## Ti2ZrVO8 (space group C222)
PET-OMat-S (machine-learned potential) results
remark: doubtful: the cell and its end members may not have kept one structure
formation energy referenced to the I-4m2 phases of TiVO4 and TiZrO4: 10.87 meV atom⁻¹